Within MACE-MPA-0 (machine-learned potential), Lu substituting for Sc in rock-salt ScN [Fm-3m] (1 in 16) is found to have a substitution energy of 0.22 eV.
Ca6CuPtAu [P312, No. 149] was studied in PBEsol, where its density of states within about 0.4 eV of the Fermi level equals 0.567 states/eV per atom.
V substituting for Mo (site 1 of 2) in SrMoN3 [P1] (1 in 6) was studied in HSE06, where its calculated widest gap near the Fermi level equals 1.377 eV, its calculated gap between filled and empty levels equals 1.377 eV, its net spin moment of the cell equals 1 μB and its largest spin moment on one atom equals 0.234 μB.
Within HSE06, Sc6PtS2 [P-62m, No. 189] is found to have a density of states within about 0.4 eV of the Fermi level of 0.709 states/eV per atom, an elastic constant C11 of 33.14 GPa, an elastic constant C12 of 177.2 GPa, an elastic constant C13 of 63.88 GPa, an elastic constant C33 of 124.4 GPa and an elastic constant C44 of 65.34 GPa.
Within r2SCAN, the (100) facet of Pd3Te2 [Cmcm, No. 63] (3.9 Å thick) is found to have a density of states within about 0.2 eV of the Fermi level of 0.583 states/eV per atom.
TiCoAs [Pnma, No. 62] was studied in vdW-DF-cx (remark: doubtful: it includes the strain energy of another functional's geometry), where its formation energy equals -0.85 eV/atom.
The (110) facet of SrCoTeO5 [C2/c, No. 15] (10.4 Å thick) was studied in r2SCAN, where its electron affinity equals 3.28 eV.
Within AM05, the (100) facet of CaCu2Al2 [P4/nmm, No. 129] (8.3 Å thick) is found to have a surface energy of 1.28 J/m2.